crystal & space group & case & functional & remark & result & lab value \\
\hline
CaZr₂TeO₈ & Cmmm & (001)-plane biaxial strain: +1.5% & HSEsol & - & volume 13 Å^3/atom & - \\
SrCaMo₂O₈ & I4̄ & - & evGW0@r²SCAN & - & theoretical E_gap 6.1 eV & - \\
In₃GaSe₂S₂ & R3m & (0001)-plane biaxial strain: -1% & r²SCAN+D3(BJ) & - & strain perpendicular to the (0001) plane 0.673 % & - \\
HgTe & P4₂/mnm & +1.5% equibiaxial strain in (001), other strain components zero & LDA & - & theoretical E_gap 0.0 eV & unstrained HgTe (zincblende, F-43m): band gap 0.0 eV (298 K, zero-gap, direct) \\
NbTeS₄ & C2/m & - & r²SCAN+rVV10 & - & density of states within about 0.4 eV of the Fermi energy 0.489 states/eV per atom & - \\
NbRh₅ & Cmmm & +2.4% equibiaxial strain in (001), other strain components zero & LDA (VWN) & - & density of states within about 0.2 eV of the Fermi energy 0.916 states/eV per atom & - \\
MoPtS₂Te₂ & P3m1 & - & LDA & - & magnetic moment 0.1 μ_B/atom & - \\
Sn₄AsI₃Br₂ & C2/m & - & PET-OMat-S (machine-learned potential) & - & volume 38 Å^3/atom & - \\
Ag₃AlGa₂O₆ & C2/m & - & GW (G0W0 from r²SCAN) & - & theoretical E_gap 2.4 eV & - \\
La₄Hg₃Zn & P4/mmm & under 8 GPa pressure & WC & - & volume 24 Å^3/atom & - \\
2H-WTe₂ & - & uniaxially strained by +1.6% along [0001] & rVV10 & - & frequency of the lowest Γ-point optical mode (negative values denote imaginary frequencies) 18.57 cm⁻¹ & - \\
Ca₄Sn₂SeO₇ & Pm & - & PBEsol & - & conduction-band effective mass 0.26 mₑ & - \\
Ti₄WRu₃ & I4/mmm & - & SevenNet-l3i5 (machine-learned potential) & - & frequency of the lowest Γ-point optical mode (negative values denote imaginary frequencies) 105.1 cm⁻¹ & - \\
LaInO & P4/nmm & - & WC & doubtful & density of states within about 0.2 eV of the Fermi energy 0.486 states/eV per atom & - \\
K₂PbHfTe₄ & P2/m & - & SevenNet-0 (machine-learned potential) & - & volume 36 Å^3/atom & - \\
PdInSb & P4/nmm & - & PBEsol & - & enthalpy of formation -0.3 eV/atom & - \\